DFT results

| Formula | System | Method | Remark | Result |
|---|---|---|---|---|
| amorphous In-Ga-O with In:Ga = 1:5 | Ga atom (bonded to 4 O at 1.81 to 1.89 Å) (the higher in coupling of 2 such), no defects, quench #4 | r²SCAN | such values missed their lab check; a learned potential made the glass | ⁷¹Ga quadrupolar coupling constant C_Q 18.4 MHz; quadrupolar asymmetry parameter ηQ 0.82 |
| a-Ga2O3 | Ga atom (bonded to 5 O; 3.67 Å from the defect) at an O vacancy (charge +2; the missing O was bonded to 3 Ga; nearest metals Ga at 1.4 Å, Ga at 2.0 Å, Ga at 2.3 Å, Ga at 2.7 Å and Ga at 3.3 Å) | LAK on r2SCAN geometries | such values missed their lab check; a learned potential made the glass | ⁷¹Ga quadrupolar coupling constant C_Q 18.1 MHz |
| amorphous Ga-Zn-O with Ga:Zn = 5:1 | Ga atom (with a share of the trapped electrons; neighbours O at 1.89, 1.90 and 1.94 Å; nearest metal Ga at 2.49 Å; 1.51 Å from the defect) at an O vacancy (charge 0; the missing O was bonded to 3 Ga; nearest metals Ga at 1.5 Å, Ga at 1.5 Å, Ga at 2.4 Å, Ga at 2.9 Å and Ga at 3.3 Å) | LAK on r2SCAN geometries | such values missed their lab check; a learned potential made the glass | ⁷¹Ga quadrupolar coupling constant C_Q -21.7 MHz; quadrupolar asymmetry parameter ηQ 0.23 |
| amorphous mixed oxide of indium, gallium and zinc in the atomic proportions 1:4:1 | Ga atom (bonded to 4 O; 4.00 Å from the defect) at interstitial H (charge -1; as H on metal; nearest metals In at 1.9 Å, In at 2.1 Å, Ga at 2.8 Å, In at 3.0 Å and Ga at 3.0 Å) | LAK on r2SCAN geometries | such values missed their lab check; a learned potential made the glass; usually not the lowest form at this charge | ⁷¹Ga quadrupolar coupling constant C_Q 14.6 MHz |
| amorphous mixed oxide of indium, gallium and zinc in the atomic proportions 2:3:1 | Ga atom (bonded to 4 O at 1.85 to 1.95 Å), no defects, quench #7 | r²SCAN | such values missed their lab check; a learned potential made the glass | ⁷¹Ga quadrupolar coupling constant C_Q -25.4 MHz; quadrupolar asymmetry parameter ηQ 0.44 |
| amorphous Ga-Zn-O with Ga:Zn = 2:1 | Ga atom (bonded to 4 O and 1 H; to 4 O without the defect; 1.99 Å from the defect) at an O vacancy holding one H (charge +1; as H on metal; the missing O was bonded to 2 Ga and 1 Zn; nearest metals Ga at 1.6 Å, Zn at 2.4 Å, Ga at 2.4 Å, Ga at 3.1 Å and Ga at 3.1 Å) | r²SCAN | such values missed their lab check; a learned potential made the glass | ⁷¹Ga quadrupolar coupling constant C_Q 28.0 MHz; quadrupolar asymmetry parameter ηQ 0.54 |